Formula; Symmetry; System; Method; Remark; Result
amorphous Ga-Zn-O with Ga:Zn = 2:1; -; "Ga atom (neighbours O at 1.81, 1.83 and 1.96 Å; H at 1.68 Å; nearest metal Ga at 2.85 Å; 1.68 Å from the defect) at an O vacancy holding two H (charge +2; as one H on metal and a hydroxyl; the missing O was bonded to 2 Ga and 1 Zn; nearest metals Ga at 1.8 Å, Ga at 1.9 Å, Zn at 3.2 Å, Ga at 3.4 Å and Ga at 3.5 Å)"; LAK ΔSCF on r2SCAN geometries; "not checked against measurements; a learned potential made the glass; without the cell's charged background, about 0.2 eV higher per unit of positive charge"; core-level Ga 2p binding-energy shift (relative to its element's mean in the defect-free film) 0.55 eV
wurtzite GaN; P63mc; As on N's site next to a vacancy of Ga, charge -3, atom: Ga with 3 N at 1.97 to 1.98 Å and 1 As at 2.32 Å, 2.3 Å from the defect; PBEsol ΔSCF on r2SCAN geometries; such values missed their lab check, which had only other elements; core-level Ga 2p binding-energy shift (relative to the perfect crystal) -1.46 eV
zinc-blende GaP; F-43m; Hf on Ga's site, charge +1, atom: Ga with 4 P at 2.35 to 2.39 Å, 3.9 Å from the defect; HSE06 ΔSCF on r2SCAN geometries; "such values missed their lab check, which had only other elements; one k-point can split like atoms by about 0.3 eV"; core-level Ga 2p binding-energy shift (relative to the perfect crystal) 0.35 eV
amorphous In-Ga oxide (In:Ga = 1:5); -; "Ga atom (neighbours O at 1.78, 1.91 and 1.92 Å; H at 1.59 Å; nearest metal Ga at 2.97 Å; 1.59 Å from the defect) at an O vacancy holding one H (charge +1; as H on metal; the missing O was bonded to 4 Ga; nearest metals Ga at 1.9 Å, Ga at 2.2 Å, Ga at 2.3 Å, Ga at 2.5 Å and Ga at 3.3 Å)"; r2SCAN ΔSCF; "not checked against measurements; a learned potential made the glass; without the cell's charged background, about 0.2 eV higher per unit of positive charge"; core-level Ga 2p binding-energy shift (relative to its element's mean in the defect-free film) -0.11 eV
amorphous oxide with a metal composition of In:Ga:Zn = 1:4:1; -; "Ga atom (neighbours O at 1.81, 1.81, 1.83 and 1.85 Å; nearest metal Ga at 2.83 Å), defect-free, quenched sample 8"; r2SCAN ΔSCF; "not checked against measurements; a learned potential made the glass"; core-level Ga 2p binding-energy shift (relative to its element's mean in the defect-free film) 0.08 eV
amorphous In-Ga-O with In:Ga = 3:1; -; "Ga atom (with a share of the trapped electrons; neighbours O at 1.89, 1.91, 2.05 and 2.10 Å; nearest metal In at 3.05 Å; 1.62 Å from the defect) at an O vacancy (charge 0; the missing O was bonded to 3 In and 1 Ga; nearest metals Ga at 1.6 Å, In at 2.0 Å, In at 2.3 Å, In at 2.7 Å and Ga at 3.4 Å)"; r2SCAN ΔSCF; "not checked against measurements; a learned potential made the glass; it may ionize in a larger cell"; core-level Ga 2p binding-energy shift (relative to its element's mean in the defect-free film) -0.56 eV
amorphous Ga-Zn-O with Ga:Zn = 1:1; -; "Ga atom (neighbours O at 1.81, 1.82 and 1.93 Å; H at 1.65 Å; nearest metal Zn at 3.00 Å; 1.65 Å from the defect) at an O vacancy holding two H (charge +2; as one H on metal and a hydroxyl; the missing O was bonded to 1 Ga and 2 Zn; nearest metals Ga at 1.7 Å, Zn at 2.1 Å, Zn at 2.1 Å, Zn at 2.9 Å and Zn at 3.8 Å)"; HSE06 ΔSCF on r2SCAN geometries; "not checked against measurements; a learned potential made the glass; without the cell's charged background, about 0.2 eV higher per unit of positive charge"; core-level Ga 2p binding-energy shift (relative to its element's mean in the defect-free film) 0.63 eV
amorphous InGaZnO4 with an amorphous SiO2 overlayer; -; "Ga atom (bonded to 4 O at 1.82 to 1.95 Å; 3.2 Å from the defect's centre; 3.3 Å into the amorphous InGaZnO4 from the interface) at an O vacancy with 2 N in place of 2 O beside it (charge +2; 1.1 Å into the amorphous InGaZnO4 from the interface) in a stack"; r2SCAN ΔSCF on HSE06 geometries; "atoms' shifts narrowly missed their lab check; one small model of the interface; includes a wider rearrangement of the stack; an unsure alignment"; core-level Ga 2p binding-energy shift (relative to the mean line inside the amorphous InGaZnO4 without the defect) 0.59 eV
amorphous Ga-Zn-O with Ga:Zn = 5:1; -; "Ga atom (neighbours O at 1.81, 1.85 and 1.95 Å; H at 1.55 Å; nearest metal Ga at 2.73 Å; 1.55 Å from the defect) at an O vacancy holding one H (charge +1; as H on metal; the missing O was bonded to 3 Ga; nearest metals Ga at 1.6 Å, Ga at 2.0 Å, Ga at 3.0 Å, Ga at 3.1 Å and Zn at 3.3 Å)"; HSE06 ΔSCF on r2SCAN geometries; "not checked against measurements; a learned potential made the glass; includes a lasting rearrangement of the glass; without the cell's charged background, about 0.2 eV higher per unit of positive charge"; core-level Ga 2p binding-energy shift (relative to its element's mean in the defect-free film) -0.10 eV
amorphous Ga-Zn oxide (Ga:Zn = 1:2); -; "Ga atom (neighbours O at 1.82, 1.89 and 1.90 Å; H at 1.56 Å; nearest metal Zn at 2.83 Å; 1.56 Å from the defect) at interstitial H (charge -1; as H on metal; nearest metals Ga at 1.6 Å, Ga at 2.4 Å, Zn at 3.0 Å, Zn at 3.2 Å and Zn at 3.3 Å)"; r2SCAN ΔSCF; "not checked against measurements; a learned potential made the glass; usually not the lowest form at this charge; includes a lasting rearrangement of the glass; without the cell's charged background, about 0.2 eV higher per unit of positive charge"; core-level Ga 2p binding-energy shift (relative to its element's mean in the defect-free film) -0.21 eV
amorphous InGaZnO4 with an amorphous Al2O3 overlayer; -; "Ga atom (bonded to 4 O at 1.89 to 2.01 Å and 1 S at 2.24 Å; bonded to the added S; 0.7 Å into the amorphous InGaZnO4 from the interface) at an O vacancy with added S (charge 0; 2.6 Å into the amorphous InGaZnO4 from the interface) in a stack"; HSE06 ΔSCF; "atoms' shifts narrowly missed their lab check; one small model of the interface"; core-level Ga 2p binding-energy shift (relative to the mean line inside the amorphous InGaZnO4 without the defect) -0.14 eV
amorphous Ga2O3; -; "Ga atom (neighbours O at 1.81, 1.87 and 1.90 Å; H at 1.59 Å; nearest metal Ga at 3.12 Å; 1.59 Å from the defect) at an O vacancy holding one H (charge +1; as H on metal; the missing O was bonded to 3 Ga; nearest metals Ga at 2.0 Å, Ga at 2.0 Å, Ga at 2.2 Å, Ga at 3.1 Å and Ga at 3.3 Å)"; HSE06 ΔSCF on r2SCAN geometries; "not checked against measurements; a learned potential made the glass; without the cell's charged background, about 0.2 eV higher per unit of positive charge"; core-level Ga 2p binding-energy shift (relative to its element's mean in the defect-free film) 0.00 eV
amorphous In-Ga-O with In:Ga = 1:1; -; nearest metal to an H on metal at interstitial H (charge -1); HSE06 ΔSCF on r2SCAN geometries; "not checked against measurements; a learned potential made the glass; without the cell's charged background, about 0.2 eV higher per unit of positive charge; some sites include a lasting rearrangement of the glass; most sites probably have a lower form"; "core-level Ga 2p binding-energy shift (relative to its element's mean in the defect-free film, mean over 20 sites where that is Ga) -0.32 eV; core-level Ga 2p binding-energy shift (relative to its element's mean in the defect-free film, lowest of 20 sites where that is Ga) -0.69 eV; core-level Ga 2p binding-energy shift (relative to its element's mean in the defect-free film, highest of 20 sites where that is Ga) 0.16 eV; core-level Ga 2p binding-energy shift (relative to its element's mean in the defect-free film, mean over the 7 sites where it's bonded to 3 O and 1 H) -0.21 eV; core-level Ga 2p binding-energy shift (relative to its element's mean in the defect-free film, mean over the 12 sites where it's bonded to 4 O and 1 H) -0.38 eV; core-level In 3d binding-energy shift (relative to its element's mean in the defect-free film, mean over 12 sites where that is In) -0.27 eV"
amorphous oxide with a metal composition of In:Ga:Zn = 1:2:1; -; "Ga atom (neighbours O at 1.87, 1.88, 2.12 and 2.16 Å; H at 1.59 Å; nearest metal Zn at 3.00 Å; 1.59 Å from the defect) at an O vacancy holding one H (charge +1; as H on metal; the missing O was bonded to 1 In and 2 Ga; nearest metals Ga at 1.8 Å, In at 2.3 Å, Zn at 2.8 Å, Zn at 2.8 Å and Zn at 3.1 Å)"; r2SCAN ΔSCF; "not checked against measurements; a learned potential made the glass; without the cell's charged background, about 0.2 eV higher per unit of positive charge"; core-level Ga 2p binding-energy shift (relative to its element's mean in the defect-free film) -0.03 eV
amorphous Ga-Zn-O with Ga:Zn = 1:5; -; "Ga atom (with a share of the trapped electrons; neighbours O at 1.86, 1.90 and 1.91 Å; nearest metal Zn at 2.40 Å; 1.45 Å from the defect) at an O vacancy (charge 0; the missing O was bonded to 1 Ga and 3 Zn; nearest metals Ga at 1.4 Å, Zn at 1.7 Å, Zn at 2.0 Å, Zn at 2.3 Å and Zn at 3.4 Å)"; LAK ΔSCF on r2SCAN geometries; "not checked against measurements; a learned potential made the glass"; core-level Ga 2p binding-energy shift (relative to its element's mean in the defect-free film) -0.61 eV
amorphous oxide with a metal composition of In:Ga:Zn = 2:1:1; -; "Ga atom (with a share of the trapped electrons; neighbours O at 1.87, 1.95 and 1.96 Å; nearest metal In at 2.66 Å; 1.62 Å from the defect) at an O vacancy with one H 2.3 Å away (charge -1; as H on metal; the missing O was bonded to 1 In, 1 Ga and 1 Zn; the metals nearest to the vacant site are Ga at 1.6 Å, In at 1.8 Å, Zn at 2.6 Å, Zn at 2.9 Å and Ga at 3.4 Å)"; HSE06 ΔSCF on r2SCAN geometries; "not checked against measurements; a learned potential made the glass; metals trap two of the electrons, and in HSE06 such forms are almost never as stable as charge +1; without the cell's charged background, about 0.2 eV higher per unit of positive charge"; core-level Ga 2p binding-energy shift (relative to its element's mean in the defect-free film) -0.47 eV
amorphous In-Ga-O with In:Ga = 1:2; -; "Ga atom (neighbours O at 1.81, 1.89 and 1.92 Å; H at 1.54 Å; nearest metal Ga at 2.93 Å; 1.54 Å from the defect) at an O vacancy with two H 3.5 and 4.1 Å away (charge 0; as two H on metals; the missing O was bonded to 1 In and 2 Ga; the metals nearest to the vacant site are Ga at 2.0 Å, In at 2.0 Å, Ga at 2.3 Å, In at 3.0 Å and In at 3.5 Å)"; HSE06 ΔSCF on r2SCAN geometries; "not checked against measurements; a learned potential made the glass"; core-level Ga 2p binding-energy shift (relative to its element's mean in the defect-free film) -0.21 eV
amorphous oxide with a metal composition of In:Ga:Zn = 1:3:6; -; "Ga atom (with a share of the trapped electrons; neighbours O at 1.89, 1.92 and 1.96 Å; nearest metal Zn at 2.56 Å; 1.62 Å from the defect) at an O vacancy (charge 0; the missing O was bonded to 1 Ga and 2 Zn; nearest metals Zn at 1.3 Å, Ga at 1.6 Å, Ga at 2.8 Å, Zn at 2.9 Å and Zn at 3.4 Å)"; LAK ΔSCF on r2SCAN geometries; "not checked against measurements; a learned potential made the glass"; core-level Ga 2p binding-energy shift (relative to its element's mean in the defect-free film) -0.54 eV
amorphous oxide with a metal composition of In:Ga:Zn = 4:1:1; -; "Ga atom (neighbours O at 1.82, 1.84, 1.85 and 1.88 Å; nearest metal In at 3.09 Å), defect-free, quenched sample 5"; LAK ΔSCF on r2SCAN geometries; "not checked against measurements; a learned potential made the glass"; core-level Ga 2p binding-energy shift (relative to its element's mean in the defect-free film) 0.05 eV